Au3Sb2Te2 (P-1) by r2SCAN+rVV10 -> E_f 0.00 eV atom⁻¹